Simulation summary

WMo2Cr in No. 99; HSE12s; density of states within about 0.4 eV of the Fermi level: 0.378 states/eV per atom
T′-La2CuO4 in I4/mmm, Br substituting for O (4-fold site), 12.5% Br; optPBE-vdW; density of states within about 0.4 eV of the Fermi level: 0.245 states/eV per atom
HfNbCuSi2 in No. 12, W_Nb defect, site fraction 1/6; r2SCAN meta-GGA; density of states within about 0.4 eV of the Fermi level: 0.277 states/eV per atom
Mg8PdAu2 in Immm; r2SCAN meta-GGA; density of states within about 0.4 eV of the Fermi level: 0.317 states/eV per atom
TaW5Mo6 in No. 71, neutral W_Mo defect (next to 2 Ta and 6 W), 24-atom supercell; rMS-RPBEl; density of states within about 0.4 eV of the Fermi level: 0.472 states/eV per atom
Zr4ZnN3 in P63/mmc, Mg substituting for Zn, 1 in 6; BEEF-vdW; density of states within about 0.4 eV of the Fermi level: 0.438 states/eV per atom
Zr2PbC MAX phase, neutral Zr_Pb defect, 32-atom supercell; DFT (PBEsol); density of states within about 0.4 eV of the Fermi level: 0.504 states/eV per atom
Nb3Mn5Co3Al in No. 156, neutral Al_Nb defect (next to 3 Al, 6 Co, 6 Mn and 1 Nb), 36-atom supercell; DFT (PBEsol); density of states within about 0.4 eV of the Fermi level: 1.196 states/eV per atom; spin polarisation near the Fermi level: -2.08 %; largest spin moment on one atom: 0.694 μB
SrMg2ScAu4 in No. 166, neutral Mg_Sc defect, 32-atom supercell; DFT (PBEsol); density of states within about 0.4 eV of the Fermi level: 0.497 states/eV per atom
Sc4Au3In in No. 12; r2SCAN meta-GGA; density of states within about 0.4 eV of the Fermi level: 0.729 states/eV per atom
Ca2MnPd7P3 in No. 119, neutral V_Pd defect (site 1 of 4), 26-atom supercell; DFT (PBEsol); density of states within about 0.4 eV of the Fermi level: 0.444 states/eV per atom; spin polarisation near the Fermi level: 4.46 %; net spin moment of the cell: 8.926 μB; largest spin moment on one atom: 4.101 μB
Pd2Si in No. 189; r²SCAN+rVV10; density of states within about 0.4 eV of the Fermi level: 0.207 states/eV per atom
MoAl5 in No. 182, Li_Al defect (site 2 of 3), dopant: Li, 2.5%; r2SCAN meta-GGA; density of states within about 0.4 eV of the Fermi level: 0.208 states/eV per atom
Ti5Te4 in No. 87, Zr_Ti defect (7-fold site), site fraction 1/15; HSE06 hybrid DFT; density of states within about 0.4 eV of the Fermi level: 0.607 states/eV per atom
Mn2Fe3Ge3 in R-3m; TM (remark: doubtful); density of states within about 0.4 eV of the Fermi level: 0.591 states/eV per atom; spin polarisation near the Fermi level: 35.34 %; largest spin moment on one atom: 2.423 μB
Fe2Ni7 in No. 162, Mn_Ni defect (next to 6 Fe and 6 Ni), site fraction 1/21; HSE06 hybrid DFT (remark: doubtful: the cells may be in different spin or electronic states, so their differences needn't come from the stated change); density of states within about 0.4 eV of the Fermi level: 0.280 states/eV per atom; spin polarisation near the Fermi level: -21.50 %; net spin moment of the cell: 40.83 μB; largest spin moment on one atom: 3.987 μB